{"formula": "Pt5SnP", "sg": "P4/mmm", "case": "Pd substituting for Pt (11-fold site), 1 in 20", "xc": "r2SCAN+rVV10", "substitution energy [eV]": -0.28}
{"formula": "Ti₂AlO₅(001) surface", "sg": "Cmcm", "case": "slab thickness = 19.3 Å", "xc": "DFT (PBEsol)", "work function [eV]": 3.05}
{"formula": "MgCd4Hg3S8", "sg": "P3m1", "case": "Zn substituting for Hg (site 3 of 3), 1 in 9", "xc": "DFT (PBEsol)", "substitution energy [eV]": -1.20}
{"formula": "Y₂Au₂Bi(100) surface", "sg": "P4/mbm", "case": "slab thickness = 3.9 Å", "xc": "DFT (r2SCAN)", "density of states within about 0.2 eV of the Fermi level [states/eV per atom]": 0.484}
{"formula": "MgCuSTe", "sg": "Cc", "xc": "DFT (r2SCAN)", "density of states within about 0.4 eV of the Fermi level [states/eV per atom]": 0.255}
{"formula": "Au₄Si(100) surface", "sg": "C222₁", "case": "slab thickness = 11.7 Å", "xc": "DFT (PBEsol)", "work function [eV]": 4.95}
{"formula": "Mg₁₄YMn", "sg": "P6̄m2", "case": "neutral Mn antisite on the Mg site (next to 12 Mg), calculated in a cell of 32 atoms", "xc": "hybrid DFT (HSE06)", "density of states within about 0.4 eV of the Fermi level [states/eV per atom]": 0.419, "spin polarisation near the Fermi level [%]": -7.88, "net spin moment of the cell [μB]": 14.02, "largest spin moment on one atom [μB]": 4.664}
{"formula": "Rb₂K₂OBr₂", "sg": "I4/mmm", "case": "neutral K self-interstitial, calculated in a cell of 35 atoms", "xc": "SCAN0", "remark": "doubtful", "net spin moment of the cell [μB]": 1}
{"formula": "Au5Ag2In6Sb2", "sg": "P1", "case": "neutral Au vacancy (site 4 of 5), 30-atom cell, from the pure elements", "xc": "DFT (r2SCAN)", "remark": "doubtful: it includes the strain energy of another functional's geometry", "formation energy [eV]": 0.68}
{"formula": "In4SnTe5", "sg": "I4/mmm", "case": "(100) surface, 6.6 Å film", "xc": "DFT (PBEsol)", "surface energy [J/m2]": 0.41}
{"formula": "TaMo₃Se₈", "sg": "Pm", "xc": "r2SCAN+D3(BJ)", "lattice constant a [Å]": 6.674, "lattice constant b [Å]": 3.350, "lattice constant c [Å]": 11.59, "β of the conventional cell [°]": 106.5}
{"formula": "GaSe", "sg": "C2/m", "case": "two-dimensional crystal, 2 layers thick", "xc": "r2SCAN+D3(BJ)", "mean distance to the nearest neighbour [Å]": 2.437, "height between the outermost atoms [Å]": 12.34, "mean spacing of the layers [Å]": 7.120}
{"formula": "AgCuF₆(112̄0) surface", "sg": "R3̄", "case": "slab thickness = 5.2 Å", "xc": "DFT (PBEsol)", "ionization energy [eV]": 9.01}
{"formula": "CdHg6SeTe6", "sg": "Imm2", "case": "In substituting for Hg (site 1 of 3), 1 in 12", "xc": "DFT (r2SCAN)", "theoretical gap between filled and empty levels [eV]": 0.000}
{"formula": "BaZnGa(112̄0) surface", "sg": "P6₃/mmc", "case": "slab thickness = 10.9 Å", "xc": "DFT (r2SCAN)", "surface energy [J/m2]": 0.71}
{"formula": "Hf4IrZn3", "sg": "Pmmm", "xc": "hybrid DFT (HSE06)", "density of states within about 0.4 eV of the Fermi level [states/eV per atom]": 0.408}
{"formula": "BaScCuSe₃", "sg": "P2₁/m", "xc": "TM", "hole mass (harmonic mean over directions) [m_e]": 0.691}
{"formula": "antiferroelectric PbZrO₃", "case": "Sb on the Pb site (8-fold site), 1 out of 8", "xc": "r2SCAN-L", "theoretical widest gap near the Fermi level [eV]": 2.163, "theoretical gap between filled and empty levels [eV]": 0.000}
{"formula": "Mg₅NiO₆", "sg": "C2/m", "case": "neutral O monovacancy (site 1 of 2), calculated in a cell of 36 atoms", "xc": "DFT (PBEsol)", "theoretical widest gap near the Fermi level [eV]": 1.596, "theoretical gap between filled and empty levels [eV]": 0.024}
{"formula": "Tl₃NbO₄", "sg": "Imm2", "xc": "hybrid DFT (HSE06)", "theoretical widest gap near the Fermi level [eV]": 3.582, "theoretical gap between filled and empty levels [eV]": 3.582}
{"formula": "Ga₃Al₄P₂As₅", "sg": "R3m", "case": "neutral Al antisite on the Ga site (site 1 of 3), 56-atom cell, chemical potentials of the pure elements", "xc": "DFT (r2SCAN)", "formation energy [eV]": -0.36}
{"formula": "In₈P₃As₄Sb", "sg": "R3m", "case": "neutral In monovacancy (site 8 of 8), 48-atom cell, chemical potentials of the pure elements", "xc": "SevenNet-0 (machine-learned potential)", "formation energy [eV]": 2.82}
{"formula": "HfGe₂", "sg": "P3₂12", "case": "Zr on the Hf site, 1 out of 9", "xc": "HSE12", "density of states within about 0.4 eV of the Fermi level [states/eV per atom]": 0.276}
{"formula": "HfTi₂Se(110) surface", "sg": "Cmcm", "case": "slab thickness = 9.9 Å", "xc": "hybrid DFT (HSE06)", "theoretical band gap [eV]": 0.00}
{"formula": "YCuSi", "sg": "P63/mmc", "case": "(11-20) surface, 4.1 Å film", "xc": "DFT (LDA)", "remark": "doubtful: it includes the strain energy of another functional's geometry", "surface energy [J/m2]": 1.70}
{"formula": "SrFeCr₂O₈", "sg": "P3̄m1", "case": "neutral H interstitial, 36-atom cell, chemical potentials of the pure elements", "xc": "DFT (r2SCAN)", "remark": "doubtful", "formation energy [eV]": -0.21}
{"formula": "Ru4Rh", "sg": "P-3m1", "case": "(10-11) surface, 9.3 Å film", "xc": "WC", "density of states within about 0.2 eV of the Fermi level [states/eV per atom]": 1.295}
{"formula": "KMnTe₂(100) surface", "sg": "I4̄m2", "case": "slab thickness = 10.7 Å", "xc": "hybrid DFT (HSE06)", "work function [eV]": 4.00}
{"formula": "Cs₂MgCl₄", "sg": "I4/mmm", "xc": "hybrid DFT (HSE06)", "lattice constant a [Å]": 5.131, "lattice constant c [Å]": 17.02, "density [g/cm³]": 3.201, "mean distance to the nearest neighbour [Å]": 2.815, "mean distance from Cl to its nearest neighbour [Å]": 2.529}
{"formula": "CuAl₅", "sg": "P3̄m1", "case": "neutral O interstitial, 24-atom supercell, Cu-rich conditions", "xc": "MACE-MPA-0 (machine-learned potential)", "formation energy [eV]": -3.92}
{"formula": "LaNb2O6", "sg": "C2/m", "case": "(110) surface, 14.7 Å film", "xc": "BEEF-vdW", "ionization energy [eV]": 4.03}
{"formula": "Sr2Rh2Ga3", "sg": "C2/m", "case": "Ir substituting for Rh, 1 in 8", "xc": "PET-OMat-S (machine-learned potential)", "substitution energy [eV]": 0.20}